Computed values

rev-vdW-DF2 with spin-orbit coupling gives an R-type MoS2 homobilayer with AbA BcB stacking (εxx = εyy = +2%, atomic planes listed from the bottom, A/B/C for anions and a/b/c for cations) (remark: not checked against measurements) an energy separation of the two uppermost valence bands at the K point of 75 meV and a V_top − V_bottom (mean electrostatic potential at each layer's atoms) of -67.9 mV.

rev-vdW-DF2 with spin-orbit coupling gives an R-type WS2 homobilayer with AbA BcB stacking (under a normal load of 4 GPa, stacking sequence read from the bottom, uppercase = anion) (remark: not checked against measurements) an energy separation of the two uppermost valence bands at the K point of 133 meV and a V_top − V_bottom (mean electrostatic potential at each layer's atoms) of -110.5 mV.

HSE06 on r2SCAN+rVV10 geometries predicts that a van der Waals stack of two identically oriented H-MoTe2 monolayers arranged as AbA BcB (under a normal load of 0.5 GPa, stacking sequence read from the bottom, uppercase = anion) (remark: not checked against measurements) has an energy separation of the two uppermost valence bands at the K point of 70 meV and a V_top − V_bottom (mean electrostatic potential at each layer's atoms) of -57.6 mV.